Calculated properties

Q: What does HSE06-D3(BJ)//r2SCAN+rVV10 with a ωB97M-V cluster correction give for the etch step (*Ge)2(*GeH)GeH + H2O(g) → (*Ge)2GeH(OH) + *GeH2 (H2O breaking the Ge-Ge dimer bond) on H/Ge(100)-(2×1) with H-Ge-Ge-H dimers (A_cell = 1.28 nm²) (remark: not checked against measurements)?
A: The adsorption energy before reaction (negative if bound) is -0.23 eV.

Q: What does HSE06-D3(BJ)//r2SCAN+rVV10 give for the etch step H(g) → H (on the site's own Si), with the surface's N-Si parted (the first reaction of H• near the Si-N back bond (to *NH) of (*N)2(*NH)SiF) on β-Si3N4(0001) with 6.0 F and 6.0 NH per nm² (1.50 nm² cell) (remark: not checked against measurements)?
A: The adsorption energy before reaction (negative if bound) is -0.03 eV and the reaction energy (from the separated reactants to the product) is 1.35 eV.

Task: estimate the HSE06-D3(BJ)//r2SCAN+rVV10 result for the etch step (*O)3Si(OCH3) + HF(g) → (*O)3SiF + CH3OH(g) (HF replacing OCH3) on α-cristobalite SiO₂(101) surface with 4.9 OCH₃ groups per nm² (A_cell = 1.63 nm²) (remark: not checked against measurements).
Answer: adsorption energy before reaction (negative if bound) -0.45 eV, reaction energy (from the separated reactants to the separated products) -0.25 eV, reaction energy (from the separated reactants to the adsorbed products, before desorption) -0.62 eV and desorption energy of the gaseous product 0.37 eV

Q: What does rev-vdW-DF2//r2SCAN+rVV10 give for the ligand transfer F* + TiCl4 → Cl* + TiFCl3, which hands Cl to a top Y atom (originally bonded to 3 O and 3 F) on fluorinated (111) surface of cubic bixbyite Y₂O₃, 3.1 F atoms/nm² (1.94 nm² slab cell) (remark: not checked against measurements; the reagent may bind far more strongly at the surface's O)?
A: The adsorption energy before reaction (negative if bound) is -2.11 eV.

Task: estimate the RPBE//r2SCAN+rVV10 result for the reaction SnCl4(g) → SnCl3* + Cl* (dissociative adsorption; SnCl3 goes to the Si rest atom and Cl to the Si adatom) at an adatom and the nearest rest atom (bare Si and bare Si) on clean adatom-reconstructed Si(111)-2×2 (A_cell = 1.54 nm²) (remark: not checked against measurements).
Answer: adsorption energy before reaction (negative if bound) -0.38 eV and reaction energy (from the separated reactants to the product) -2.04 eV

Task: estimate the HSE06-D3(BJ)//r2SCAN+rVV10 with a ωB97M-V cluster correction result for the etch step (*C)2(*CF)CF + HF(g) → (*C)2CF2 + *CHF (HF breaking the C-C dimer bond) on diamond(100)-(2×1), with one F on each dimer atom (1.01 nm² cell) (remark: not checked against measurements).
Answer: adsorption energy before reaction (negative if bound) -0.07 eV and reaction energy (from the separated reactants to the product) 5.75 eV

Task: estimate the r2SCAN+rVV10 result for the ligand transfer Cl* + CH3COOH → CH3COO* + HCl, which hands CH3COO to a top Mg atom (originally bonded to 5 Cl) on MgCl2(10-14) (1.56 nm² cell) (remark: not checked against measurements).
Answer: adsorption energy before reaction (negative if bound) -1.17 eV, reaction energy (from the separated reactants to the separated products) -0.01 eV, reaction energy (from the separated reactants to the adsorbed products, before desorption) -0.38 eV, desorption energy of the gaseous product 0.38 eV and reaction energy (from the separated reactants to the separated products, in the surface's lowest form found) -0.26 eV

Q: What does rev-vdW-DF2//r2SCAN+rVV10 give for the etch step *GaF + *NH + HCl(g) → *GaF-Cl + *NH-H (HCl splitting its H-Cl bond over GaF and NH) on GaN(10-10) surface passivated with one fluorine atom on every top-layer gallium and one hydrogen atom on every top-layer nitrogen (A_cell = 0.99 nm²) (remark: not checked against measurements)?
A: The adsorption energy before reaction (negative if bound) is -0.42 eV and the reaction energy (from the separated reactants to the product) is 1.01 eV.

Task: estimate the RPBE//r2SCAN+rVV10 result for the reaction O-Ta(NMe2)4* + H2O → O-Ta(NMe2)3(OH)* + HNMe2 (co-reactant's ligand exchange; following O-H* + Ta(NMe2)5 → O-Ta(NMe2)4* + HNMe2; the grafted Ta is bonded to one O and one OH of the surface) on hydroxylated monoclinic HfO₂(-111) surface with terminal and bridging OH densities of 2.3 and 2.3 nm⁻², respectively (in-plane supercell area 1.31 nm²) (remark: not checked against measurements).
Answer: adsorption energy before reaction (negative if bound) -0.30 eV, reaction energy (from the separated reactants to the separated products) -2.20 eV, reaction energy (from the separated reactants to the separated products, at the best site found) -1.79 eV and reaction energy (from the separated reactants to the adsorbed products, before desorption) 0.69 eV

Q: What does HSE06-D3(BJ)//r2SCAN+rVV10 give for the ligand transfer F* + AlCl(CH3)2 → Cl* + AlF(CH3)2, which hands Cl to a top La atom (originally bonded to 9 F; already with 1 Cl in place of as many F) on LaF3(0001) (1.33 nm² cell) (remark: not checked against measurements)?
A: The adsorption energy before reaction (negative if bound) is -1.96 eV.

Task: estimate the rev-vdW-DF2//r2SCAN+rVV10 result for the reaction O-H* + ZrBr4 → O-ZrBr3* + HBr (first ligand exchange) on hydroxylated monoclinic ZrO2(-111), with 4.5 bridging OH per nm² (1.33 nm² cell) (remark: not checked against measurements).
Answer: adsorption energy before reaction (negative if bound) -2.60 eV, reaction energy (from the separated reactants to the separated products) -1.62 eV, reaction energy (from the separated reactants to the adsorbed products, before desorption) -2.26 eV and desorption energy of the gaseous product 0.64 eV

Q: What does r2SCAN+rVV10 give for the etch step CF3I(g) → CF3 (on 1 In) + I (on 1 As) (CF3I breaking its C-I bond) on clean (110) surface of InAs (1.57 nm² slab cell) (remark: not checked against measurements)?
A: The adsorption energy before reaction (negative if bound) is -0.62 eV and the reaction energy (from the separated reactants to the product) is -0.65 eV.

Task: estimate the rev-vdW-DF2//r2SCAN+rVV10 result for the reaction SiH2Cl2 → SiH2Cl* + Cl* (dissociative adsorption) on bare wurtzite ZnO(10-10) (A_cell = 1.34 nm²) (remark: not checked against measurements; includes a rearrangement of the surface).
Answer: adsorption energy before reaction (negative if bound) -2.41 eV

Task: estimate the rev-vdW-DF2//r2SCAN+rVV10 result for the etch step O2(g) → O (on 1 Mo and 1 S) + O (on 3 Mo) (O2 breaking its O-O bond) on monolayer MoS2, with one top S in 16 missing (1.40 nm² cell) (remark: not checked against measurements).
Answer: adsorption energy before reaction (negative if bound) -2.30 eV and reaction energy (from the separated reactants to the product) -3.90 eV

Q: What does rev-vdW-DF2//r2SCAN+rVV10 give for the etch step (*N)(*O)2SiF + HF(g) → (*O)2SiF2 + *NH (HF breaking the Si-N back bond) on amorphous Si2N2O with 1.7 NH2, 3.4 OH and 3.4 NH per nm² (at the Si that starts bonded to F at 1.59, O at 1.62, O at 1.62 and N at 1.70 Å, whose 1.70 Å bond breaks, 1.18 nm² cell) (remark: not checked against measurements; one patch of a glass that a learned potential made; one site of one small amorphous model; the surface is metastable, as it has a lower form)?
A: The adsorption energy before reaction (negative if bound) is -0.79 eV.

Task: estimate the r2SCAN+rVV10 result for the reaction H2S → SH* + H* (dissociative adsorption) on adsorbate-free GaAs(110) (in-plane supercell area 1.35 nm²) (remark: not checked against measurements).
Answer: adsorption energy before reaction (negative if bound) -0.86 eV and reaction energy (from the separated reactants to the product) -0.95 eV

Task: estimate the r2SCAN+rVV10 result for the reaction H2O(g) → OH* + H* (dissociative adsorption; OH goes to the In atom and H to the P atom) at two top atoms that face each other across a trough (bare In and bare P) on bare InP(110) (A_cell = 1.47 nm²) (remark: not checked against measurements).
Answer: adsorption energy before reaction (negative if bound) -0.99 eV and reaction energy (from the separated reactants to the product) -0.26 eV

Q: What does ωB97M-V//r2SCAN+rVV10 give for the reaction Ga(CH3)3(g) → Ga(CH3)2* + CH3* (dissociative adsorption; Ga(CH3)2 goes to the N atom and CH3 to the B atom) at two bonded surface atoms (bare B and bare N) on clean GaN (10-10) (in-plane supercell area 1.32 nm²) (remark: not checked against measurements)?
A: The adsorption energy before reaction (negative if bound) is -1.50 eV and the reaction energy (from the separated reactants to the product) is -1.21 eV.

Task: estimate the HSE06-D3(BJ)//r2SCAN+rVV10 with a ωB97M-V cluster correction result for the reaction Ga(CH3)3(g) + H* → Ga(CH3)2* + CH4(g) (exchange with a surface group; the two bonds swap partners) at a surface Ge atom next to Ge on H-covered Si(001)-2×1 (2.36 nm² cell) (remark: not checked against measurements).
Answer: adsorption energy before reaction (negative if bound) -0.48 eV, reaction energy (from the separated reactants to the separated products) -1.14 eV, reaction energy (from the separated reactants to the adsorbed products, before desorption) -1.34 eV and desorption energy of the gaseous product 0.20 eV

Q: What does HSE06-D3(BJ)//r2SCAN+rVV10 give for the reaction O-H* + Sn(dmamp)2 → O-Sn(dmamp)* + Hdmamp (first ligand exchange; dmamp = 1-dimethylamino-2-methyl-2-propoxo) on hydroxylated rutile SnO₂(110) with 4.7 terminal and 4.7 bridging OH groups per nm² (in-plane supercell area 1.29 nm²) (remark: not checked against measurements; its electronic state is in doubt; sensitive to the slab's thickness)?
A: The adsorption energy before reaction (negative if bound) is -1.00 eV, the reaction energy (from the separated reactants to the adsorbed products, before desorption) is -0.49 eV and the desorption energy of the gaseous product is -0.45 eV.

Task: estimate the ωB97M-V//r2SCAN+rVV10 result for the reaction O-Ti(OEt)3* + H2O → O-Ti(OH)(OEt)2* + EtOH (co-reactant's ligand exchange; following O-H* + Ti(OEt)4 → O-Ti(OEt)3* + EtOH; the grafted Ti is bonded to one O and one OH of the surface) on hydroxylated (001) surface of anatase TiO₂, bearing 4.7 terminal OH groups per square nanometre (in-plane supercell area 1.28 nm²) (remark: not checked against measurements).
Answer: adsorption energy before reaction (negative if bound) -0.55 eV, reaction energy (from the separated reactants to the separated products) 0.25 eV, reaction energy (from the separated reactants to the adsorbed products, before desorption) -0.49 eV and desorption energy of the gaseous product 0.74 eV

Q: What does rev-vdW-DF2//r2SCAN+rVV10 give for the reaction O-Ti(NMe2)3* + H2O → O-Ti(NMe2)2(OH)* + HNMe2 (co-reactant's ligand exchange; following O-H* + Ti(NMe2)4 → O-Ti(NMe2)3* + HNMe2; the grafted Ti is bonded to one O and one OH of the surface) on hexagonal La₂O₃(0001) hydroxylated to 10.0 OH/nm² (in-plane supercell area 1.20 nm²) (remark: not checked against measurements)?
A: The adsorption energy before reaction (negative if bound) is -0.57 eV, the reaction energy (from the separated reactants to the separated products) is -0.50 eV, the reaction energy (from the separated reactants to the separated products, at the best site found) is -0.69 eV, the reaction energy (from the separated reactants to the adsorbed products, before desorption) is -0.64 eV and the desorption energy of the gaseous product is 0.14 eV.

Q: What does ωB97M-V//r2SCAN+rVV10 give for the ligand transfer F* + BF2Cl → Cl* + BF3, which hands Cl to a top Li atom (originally bonded to 5 F) on LiF(100) surface (1.18 nm² slab cell) (remark: not checked against measurements)?
A: The adsorption energy before reaction (negative if bound) is -0.93 eV, the reaction energy (from the separated reactants to the adsorbed products, before desorption) is 0.35 eV and the reaction energy (from the separated reactants to the separated products, in the surface's lowest form found) is -0.39 eV.

Q: What does r2SCAN+rVV10 give for the ligand transfer F* + Al(CH3)3 → CH3* + AlF(CH3)2, which hands CH3 to the added Al atom (originally bonded to 5 F; already with 2 CH3 in place of as many F) on α-AlF3(01-12) with one added AlF3 unit (1.92 nm² cell) (remark: not checked against measurements)?
A: The adsorption energy before reaction (negative if bound) is -2.00 eV and the reaction energy (from the separated reactants to the separated products, in the surface's lowest form found) is 0.88 eV.